DFT results

DFT-r2SCAN gives SnSi$_2$As$_4$ in P-42m, No. 111 a calculated band gap of 0.1 eV.

DFT-HSE06 gives MoPr$_2$B$_2$O$_9$ in P-1, No. 2 (remark: 4f levels left out) a calculated band gap of 4.7 eV.

DFT-r2SCAN gives Ga$_5$IrLa in P4/mmm, No. 123 a calculated band gap of 0.0 eV.

DFT-HSE06 predicts that VGaO$_4$ in Cmcm, No. 63 has a calculated band gap of 4.8 eV.